r2SCAN gives InB₄PSb₃As (P1, #1) a volume of 18 Å³/atom.
SevenNet-l3i5 (machine-learned potential) predicts that Au₆Pd (P4/mmm, #123) has a volume of 19 Å³/atom.